Measurements on MoN (phase not stated) find a formation enthalpy of -17 kcal/mol. At the RPA@r²SCAN level, orthorhombic MoN in Pnma shows a formation energy from the elements of -0.42 eV per atom.
According to r²SCAN, MgHg2Be2Te5 in Imm2 has a formation energy from the elements of -0.41 eV per atom.
According to rev-vdW-DF2, ScAl6BN8 in P3m1 (remark: doubtful: it includes the strain energy of another functional's geometry) has a formation energy from the elements of -1.41 eV per atom.
At the r²SCAN level, rhombohedral RbNiF6 in R-3m shows a formation energy from the elements of -1.85 eV per atom.
At the vdW-DF-cx level, MgY3Ga2 in P4/mmm shows a formation energy from the elements of -0.47 eV per atom.
At the r²SCAN level, tetragonal Ca3Fe2O5Cl2 in I4/mmm shows a formation energy from the elements of -2.44 eV per atom.
At the r²SCAN+rVV10 level, tetragonal Ba2Mg4GaSn3 in P-4m2 (remark: doubtful: it includes the strain energy of another functional's geometry) shows a formation energy from the elements of -0.53 eV per atom.
At the SevenNet-0 (machine-learned potential) level, tetragonal Cr3Fe7Ni2Pd2 in P4mm shows a formation energy from the elements of 0.03 eV per atom.
At the SevenNet-l3i5 (machine-learned potential) level, orthorhombic AlGa2N2P in Imm2 shows a formation energy from the elements of -0.45 eV per atom.
According to MS-B86bl, tetragonal Sc5FeAg4 in P4/mmm (remark: doubtful: it includes the strain energy of another functional's geometry) has a formation energy from the elements of -0.28 eV per atom.
According to BEEF-vdW, tetragonal Ni6CuAgIn4 in I4/mmm has a formation energy from the elements of -0.01 eV per atom.
At the PET-OMat-S (machine-learned potential) level, orthorhombic CoAlY in Pnma shows a formation energy from the elements of -0.46 eV per atom.
According to SevenNet-l3i5 (machine-learned potential), MnRuCoGa in R3m has a formation energy from the elements of -0.28 eV per atom.
According to DFT-LDA, tetragonal Sc5PSe4 in I4/m (remark: doubtful: it includes the strain energy of another functional's geometry) has a formation energy from the elements of -1.79 eV per atom.
Experiment gives InAsO4 (phase not stated) a formation enthalpy of -233.8 kcal/mol (298 K). At the r²SCAN level, InAsO4 in P21/c shows a formation energy from the elements of -1.54 eV per atom.
According to WC, tetragonal SrRh2SiGe in P4/nmm (remark: doubtful: it includes the strain energy of another functional's geometry) has a formation energy from the elements of -0.82 eV per atom.
At the r²SCAN+rVV10 level, Hf3S2Te4 in P3m1 (remark: doubtful: it includes the strain energy of another functional's geometry) shows a formation energy from the elements of -1.26 eV per atom.
According to r²SCAN, hexagonal NbMoC2 in P-62m has a formation energy from the elements of -0.22 eV per atom.
According to HSE, rhombohedral Li2PbF6 in R3 has a formation energy from the elements of -2.47 eV per atom.
According to HSE, rhombohedral Ba2ZnSO6 in R-3m has a formation energy from the elements of -1.92 eV per atom.
According to HSE, LaPdCuGa in R3m has a formation energy from the elements of -0.67 eV per atom.
According to PET-OMat-S (machine-learned potential), cubic Ti4CuTe8 in F-43m has a formation energy from the elements of -0.62 eV per atom.
According to HSE, RbMg4As3 in P4/mmm has a formation energy from the elements of -0.76 eV per atom.
At the OFR2 level, orthorhombic CsCdZn3As3 in Pmm2 shows a formation energy from the elements of -0.31 eV per atom.